LAK on r²SCAN geometries run on low-density amorphous InGaZnO₄ (5.53 g/cm³), O atom (of a hydroxyl; neighbours Zn at 2.19 Å (which has 4 O), In at 2.20 Å (5 O), In at 2.28 Å (6 O); H at 0.971 Å; 0.97 Å from the defect) at an O vacancy holding two H (charge +2; as one H on metal and a hydroxyl; the missing O was bonded to 1 In and 2 Ga; nearest metals Ga at 1.7 Å, In at 2.2 Å, Ga at 2.5 Å, Zn at 3.0 Å and Ga at 3.5 Å) (remark: such values missed their lab check; a learned potential made the glass) finished: oxygen-17 quadrupolar coupling C_Q = -6.29 MHz, electric field gradient asymmetry parameter = 0.72